First-principles data

Compound  System  Method  Remark  Result
heterostructure of monolayer WS₂ on polar monolayer CuGaP₂Se₆  2×2 on 1×1 supercell, polar layer strained to match, on reversing its polarization from pointing away from WS₂ to pointing toward it  HSE06 on r²SCAN+rVV10 geometries  not checked against measurements  Δ[E_CBM(WS₂) − E_CBM(polar layer)] -0.341 eV; change in the mean on-site electrostatic potential of WS₂ referenced to that of the polar layer 0.314 V
tetragonal (P42/nmc) HfO₂:Y with Y at a cation-site fraction of 18.8% and compensating V_O at an O-site fraction of 4.69%  relaxed lattice parameters and positions (zero stress), one Hf₂₆Y₆O₆₁ SQS, no configurational averaging  r²SCAN+rVV10  this method missed its lab check; the tetragonal cell is distorted, and is tetragonal only on average; linear only in small fields; nearer to cubic than to tetragonal  ε_r^S (static, mean) 29.0; ε_min^S (static, smallest principal value) 24.9; intermediate principal static dielectric constant at constant strain 26.2; highest principal component of the static clamped-strain permittivity 35.8
gas-phase dissociation InH2(OEt)⁻ → InH2⁻ + OEt  -  ωB97M-V//ωB97X-D3(BJ)  not checked against measurements; a structure keeps a stray imaginary mode  dissociation energy D_0 2.62 eV
pair of bare W(110) and, as its reference, amorphous SiO₂ with 4.1 OH/nm²  initial uptake of tetraisopropoxohafnium after the inhibitor acetylacetone (enol) (100 Pa; a full layer wherever it stays), precursor pressure of 10 Pa  transition-state theory on optB88-vdW//r²SCAN+rVV10 (no better than guessing on published processes)  r2SCAN+rVV10 missed its lab check on sticking probabilities; first steps on ideal surfaces, not a film's selectivity; one patch of a glass that a learned potential made; the slab has a lower form; this approach missed its lab check on selectivity; uptake on W(110) may be too high  log10 of the uptake rate ratio of W(110) to SiO₂ at 150 °C -23.6; log10 of the uptake rate ratio of W(110) to SiO₂ at 250 °C -21.1; log10 of the uptake rate ratio of W(110) to SiO₂ at 350 °C -19.3
gallium arsenide  Sb_Ga center, zero net charge  r²SCAN + T-matrix and Boltzmann transport  this method missed its lab check; rough, as its electronic state depends on the k-points  lattice contribution to the thermal conductivity at room temperature with 1 × 10¹⁷ defects per cm³ 42.2 W/mK; lattice component of the thermal conductivity at room temperature with 1 × 10¹⁸ defects per cm³ 39.5 W/mK; lattice thermal conductivity (LTC) with 1 × 10^19 defects/cm^3 at room temperature 30.0 W/mK; κ_L at room temperature with 1 × 10²⁰ defects/cm³ 15.7 W/mK; lattice thermal conductivity κ_L (300 K, 1e21 defects/cm³) 4.97 W/mK
appearance of N⁺ from gas-phase NS under electron impact (co-products: S + 2 e⁻)  -  r²SCAN-D4//ωB97X-D3(BJ)  not checked against measurements  0 K thermochemical threshold energy 19.62 eV
monoclinic (P21/c) ZrO2 with Lu on 3.12% of the cation sites and Ta on 3.12% of the cation sites  stress-free, one quasi-random Zr30LuTaO64 cell  DFT (PBEsol)  not checked against measurements  energy referenced to the polar Pca21 structure -51.4 meV per formula unit
AlEt3 adsorbed on Si(111), with one H on each top Si atom  coverage 0.87 per nm², intact  r²SCAN+rVV10  -  closest bonding distance of adsorbate Al to surface H 2.13 Å